DFT results

Cs3KAg2SbAs (Pm)
functional: DFT-PBEsol
bulk modulus: 17 GPa

Hf3Zr3NbN8 (R-3m), vanadium on the Zr site, substituted fraction x = 1/6
functional: DFT-PBEsol
substitution energy: 2.2 eV

YbNi4As2 (P42/mnm), (001) slab, film 7.4 angstroms in thickness
functional: DFT-r2SCAN
work function: 4.3 eV

SrZn2F6 (P-31m), (11-20) surface, 5.3 Å film
functional: DFT-r2SCAN
electron affinity: 2.9 eV